Crystal  Case  Theory  Remark  Result
Cl-covered Si0.5Ge0.5(001)-2×1, strained to the lattice of Si (−2.0%)  reaction H(g) + Cl* → HCl(g) (abstraction by a radical) at a surface Si atom, 2.36 nm² cell  rev-vdW-DF2//r2SCAN+rVV10  r2SCAN+rVV10 missed its lab check on barriers; one random arrangement of the alloy  activation energy with respect to the adsorbed reactant 0.12 eV; E_TS relative to separated reactants 0.08 eV; ΔE‡_rev (adsorbed products) 0.86 eV; E_a,overall incl. desorption (largest energy increase from any state to a later one) 0.28 eV
F/NH-terminated β-Si3N4(0001) (6.0 F/nm², 6.0 NH/nm²)  etch step (*N)2(*NH)SiF + HF(g) → (*N)2SiF2···*NH2 (HF adding across the Si-N back bond (to *NH)), 1.50 nm² cell  HSE06-D3(BJ)//r2SCAN+rVV10  r2SCAN+rVV10 missed its lab check on barriers  reaction barrier measured from the adsorbed initial state 1.25 eV; TS energy relative to isolated reactants 1.06 eV; ΔE‡_rev 0.74 eV
hydroxylated (101) surface of α-cristobalite SiO2, 4.9 OH nm⁻², all single silanols  reaction O-H* + SiH4 → O-SiH3* + H2 (first ligand exchange), 1.63 nm² cell  ωB97M-V//r2SCAN+rVV10 with a CCSD(T) cluster correction  r2SCAN+rVV10 missed its lab check on barriers  activation energy with respect to the adsorbed reactant 1.83 eV; E_TS relative to separated reactants 1.59 eV; ΔE‡_rev (adsorbed products) 2.57 eV; E_a,overall incl. desorption (largest energy increase from any state to a later one) 1.83 eV
a-Al2O3 with 7.2 F/nm²  reaction F* + aniline → NHPh* + HF, 1.11 nm² cell  optB88-vdW//r2SCAN+rVV10  r2SCAN+rVV10 missed its lab check on barriers; includes a rearrangement of the surface; one patch of a glass that a learned potential made; the slab has a lower form  energy barrier with respect to the adsorbed state 2.29 eV
Si(111), with one H on each top Si atom  etch step (*Si)GeBr3 + HF(g) + H2O(g) → *SiH + GeBr3F(g) + H2O(g) (HF breaking the last Ge-Si back bond, with H2O as the proton's relay), 1.15 nm² cell  HSE06-D3(BJ)//r2SCAN+rVV10 with a ωB97M-V cluster correction  r2SCAN+rVV10 missed its lab check on barriers  reaction barrier measured from the adsorbed initial state 3.13 eV; TS energy relative to isolated reactants 2.39 eV; ΔE‡_rev (adsorbed products → TS) 2.55 eV
amorphous Si4O5N2  reaction Si-O + NH3 → Si-NH2 + H-O of one molecule with one Si-O bond, at one 1.67 Å bond picked for a low transition state and for a low product, with the attacked Si bonded to 3 O and 1 N, and the leaving O to 2 Si at an angle of 91° to the bond  r2SCAN+rVV10  barely checked against measurements; a learned potential made the glass; other bonds change too; probably about 0.2 eV too low, to judge by coupled cluster on molecules; the highest of 2 saddles; the molecule is no longer intact at the start  E_TS − E(lowest state of the molecule beside the bond) 0.94 eV
LiF(100) surface  ligand transfer F* + Al(CH3)3 → CH3* + AlF(CH3)2, which hands CH3 to a top Li atom (originally bonded to 5 F), 1.18 nm² cell  rev-vdW-DF2//r2SCAN+rVV10  r2SCAN+rVV10 missed its lab check on barriers; a lower path may exist; no saddle was found; the ligand ends on another atom  reaction barrier with respect to the adsorbed reactant 2.44 eV
InP(001)-2×2:H  reaction In(CH3)3(g) + H* → In(CH3)2* + CH4(g) (exchange with a surface group; the molecule's C atom bonds to the surface group's H atom, and the rest of the molecule stays on the surface) at a surface P atom, one H on each dimer, 1.39 nm² cell  r2SCAN+rVV10  not checked against measurements  activation energy with respect to the adsorbed reactant 0.95 eV; E_TS relative to separated reactants -0.06 eV; ΔE‡_rev (adsorbed products) 1.28 eV
clean platinum (111) surface  reaction Mo(NMe2)4 → Mo(NMe2)3* + NMe2* (Mo(NMe2)4 = tetrakis(dimethylamido)molybdenum), 1.07 nm² cell  rev-vdW-DF2//r2SCAN+rVV10  r2SCAN+rVV10 missed its lab check on barriers; a higher saddle may lie on the way; crowded by its periodic images; its electronic state is in doubt; other bonds change too  energy barrier with respect to the adsorbed state 0.61 eV; E_TS relative to the separated reactants -2.91 eV
anatase TiO2(101) fluorinated to 10.3 F per nm²  ligand transfer F* + SiCl2(CH3)2 → Cl* + SiFCl(CH3)2, which hands Cl to a top Ti atom (originally bonded to 4 O and 2 F), 1.16 nm² cell  HSE06-D3(BJ)//r2SCAN+rVV10  r2SCAN+rVV10 missed its lab check on barriers  reaction barrier with respect to the adsorbed reactant 1.40 eV; transition state energy with respect to the separated reactants 0.92 eV; barrier for the reverse step, starting from the adsorbed products 0.81 eV
hydroxylated rutile-SnO2(110) carrying 4.7 terminal OH nm⁻² and 4.7 bridging OH nm⁻²  reaction O-H* + O-InMe2* → (O)2InMe* + CH4 (later ligand exchange; following O-H* + InMe3 → O-InMe2* + CH4; the grafted In is bonded to one O and one OH of the surface), 1.29 nm² cell  ωB97M-V//r2SCAN+rVV10  r2SCAN+rVV10 missed its lab check on barriers; sensitive to the slab's thickness  ΔE‡ 1.37 eV; ΔE‡_rev (adsorbed products) 1.82 eV
W(110), with half a layer of O in threefold hollows (2×1)  reaction SiMe3(NMe2) → SiMe3* + NMe2* (SiMe3(NMe2) = (dimethylamino)trimethylsilane), 1.13 nm² cell  rev-vdW-DF2//r2SCAN+rVV10  r2SCAN+rVV10 missed its lab check on barriers  energy barrier with respect to the adsorbed state 0.69 eV; E_TS relative to the separated reactants -0.01 eV
amorphous HfO2 with 6.7 OH per 100 Å² of surface  reaction OH* + benzotriazole → C6H4N3* + H2O, 1.19 nm² cell  ωB97M-V//r2SCAN+rVV10  r2SCAN+rVV10 missed its lab check on barriers; a lower path may exist; one patch of a glass that a learned potential made; other bonds change too  energy barrier with respect to the adsorbed state 0.54 eV; E_TS relative to the separated reactants -1.09 eV
clean Ge(001)-(2×1)  reaction SiHCl3(g) → SiCl3* + H* (dissociative adsorption) at the two atoms of one dimer (bare Ge and bare Ge), 2.56 nm² cell  rev-vdW-DF2//r2SCAN+rVV10  r2SCAN+rVV10 missed its lab check on barriers  activation energy with respect to the adsorbed reactant 0.59 eV; E_TS relative to separated reactants 0.18 eV; backward reaction barrier 1.60 eV; effective energy barrier (largest climb from any state to any later state on the path) 0.59 eV
amorphous InGaZnO4 with 6.9 OH per nm²  reaction O-H* + HfCl4 → O-HfCl3* + HCl (first ligand exchange), 1.16 nm² cell  RPBE//r2SCAN+rVV10  r2SCAN+rVV10 missed its lab check on barriers; a more strongly bound state lies off this path; one patch of a glass that a learned potential made  activation energy with respect to the adsorbed reactant 0.90 eV; E_a,overall incl. desorption (largest energy increase from any state to a later one) 0.90 eV
otherwise hydrogen-covered 4H-SiC(0001)  reaction NH3(g) → NH2* + H* (dissociative adsorption) at two neighbouring top atoms (bare Si and bare Si), 0.98 nm² cell  RPBE//r2SCAN+rVV10  r2SCAN+rVV10 missed its lab check on barriers; a spin crossing wasn't calculated  activation energy with respect to the adsorbed reactant 0.10 eV; backward reaction barrier 1.87 eV
clean GaN(000-1) with a 2×2 Ga-adatom reconstruction  reaction SiH4(g) → SiH3* + H* (dissociative adsorption; SiH3 goes to the Ga adatom and H to the N rest atom) at an adatom and the nearest rest atom (bare Ga and bare N), 1.05 nm² cell  r2SCAN+rVV10  this method missed its lab check on barriers; a lower path may exist  activation energy with respect to the adsorbed reactant 0.19 eV; E_TS relative to separated reactants -0.25 eV; backward reaction barrier 2.77 eV; effective energy barrier (largest climb from any state to any later state on the path) 0.19 eV
strained Si0.75Ge0.25(001)-(2×1):Cl, lattice-matched in plane to Si (strain −1.0%)  reaction GeH4(g) + Cl* → H* + GeH3Cl(g) (exchange with a surface group; the two bonds swap partners) at a surface Si atom, 2.36 nm² cell  ωB97M-V//r2SCAN+rVV10  not checked against measurements; one random arrangement of the alloy  activation energy with respect to the adsorbed reactant 1.63 eV; E_TS relative to separated reactants 1.49 eV; ΔE‡_rev (adsorbed products) 1.46 eV; E_a,overall incl. desorption (largest energy increase from any state to a later one) 1.63 eV
clean TiN (100) facet  reaction MoCp2H2 → MoH2(C5H5)* + C5H5* (MoCp2H2 = bis(cyclopentadienyl)dihydridomolybdenum) at a full inhibitor layer of aniline (bound by aniline → C6H6N* + ½ H2; 4.5 per nm²), 1.78 nm² cell  rev-vdW-DF2//r2SCAN+rVV10  not checked against measurements; from a constrained structure, not a true saddle; its electronic state is in doubt; the inhibitors move aside, over an unknown barrier  energy barrier with respect to the adsorbed state 4.68 eV
clean ruthenium (0001) surface  reaction HfCpCl3 → Hf(C5H5)Cl2* + Cl* (HfCpCl3 = trichloro(cyclopentadienyl)hafnium), 1.01 nm² cell  r2SCAN+rVV10  this method missed its lab check on barriers; the adsorbed molecule has a nearly broken bond  energy barrier with respect to the adsorbed state 0.68 eV
clean InN(10-10)  reaction NH3(g) → NH2* + H* (dissociative adsorption; NH2 goes to the In atom and H to the N atom) at two bonded surface atoms (bare In and bare N), 1.61 nm² cell  RPBE//r2SCAN+rVV10  r2SCAN+rVV10 missed its lab check on barriers  activation energy with respect to the adsorbed reactant 0.73 eV; E_TS relative to separated reactants -0.16 eV; backward reaction barrier 1.51 eV
clean molybdenum (110) surface  reaction MoOCl4 → MoOCl4* (between the inhibitors) at a full inhibitor layer of butanal (bound by butanal → C4H7O* + ½ H2; 5.9 per nm²), less one molecule per cell,, 1.54 nm² cell  optB88-vdW//r2SCAN+rVV10  not checked against measurements; the adsorbed precursor is ionized, so this holds only at about one per cell; the top may be a constrained point on the way into the layer  energy barrier with respect to the adsorbed state 0.74 eV
monoclinic ZrO2(-111), hydroxylated (4.5 bridging OH per nm²)  reaction SiMe3(NMe2) → SiMe3* + NMe2* (SiMe3(NMe2) = (dimethylamino)trimethylsilane), 1.33 nm² cell  rev-vdW-DF2//r2SCAN+rVV10  r2SCAN+rVV10 missed its lab check on barriers; includes a rearrangement of the surface; the saddle may be that of another motion  energy barrier with respect to the adsorbed state 1.31 eV